| formula | space group | system | method | e²Qq/h of ¹¹⁵In [MHz] | spin density integrated over the atom's Voronoi cell [electrons] |
|---|---|---|---|---|---|
| bixbyite In2O3 | Ia-3 | Mg on In's site next to Zr on In's site, charge +1, spin 1/2, on the In site with 6 O at a mean 2.18 Å and the In site with 6 O at a mean 2.19 Å, about C1 symmetry, nucleus: In with 6 O at 2.13 to 2.19 Å, 2.19 Å from the atom with the most spin | DD-PBE0 on HSE06 geometries | -92.4 | -0.009 |